Simulation summary

Within r2SCAN ΔSCF, an In atom (with a share of the trapped electrons; neighbours O at 2.04, 2.18, 2.23, 2.34 and 2.59 Å; nearest metal Zn at 2.65 Å; 2.31 Å from the defect) at an O vacancy (charge 0; the missing O was bonded to 1 In, 1 Ga and 2 Zn; nearest metals Zn at 1.4 Å, Zn at 1.7 Å, In at 2.3 Å, Ga at 2.7 Å and Ga at 3.1 Å) in InGaZnO4 quenched into the amorphous state at 3 K ps⁻¹ (remark: not checked against measurements; a learned potential made the glass; includes a lasting rearrangement of the glass) is found to have an indium 3d core-level binding energy minus its mean value in the film without defects of -0.58 eV.